Simulation summary

compound  space group  system  functional  remark  result
rhombohedral Ba3In4O9  R32  -  WC  doubtful: it includes the strain energy of another functional's geometry  formation energy from the elements -2.12 eV/atom
rhombohedral Al6Sn5  R-3c  -  DFT-r2SCAN  -  B0 56 GPa
tetragonal WRu3CoSi5  P4mm  (001)-plane biaxial strain: -1.2%  DFT-r2SCAN  -  mean atomic volume 12.1 A^3/atom
cubic Ca3MgO  Pm-3m  -  OFR2  -  formation energy from the elements -1.18 eV/atom
C6H8N10O10  P-1  at 1.5 GPa  rVV10  doubtful  harmonic mean of the directional hole effective masses 2.636 m0
rocksalt zinc monosulfide  -  (001)-plane biaxial strain: -2.4%  PET-OMat-S (machine-learned potential)  -  E_strained − E_unstrained 9.019 meV/atom; average in-plane stress (tensile positive) -3.960 GPa
orthorhombic In2AlBAs4  Amm2  -  PET-MAD-S 1.6 (machine-learned potential)  -  B0 68 GPa
tetragonal SrPbCr2O8  I-4m2  using the SrCaCr2O8 cell parameters  HSE06+BSE  -  binding energy Eb of the lowest-energy direct exciton 1.643 eV; lowest dipole-allowed exciton energy 2.485 eV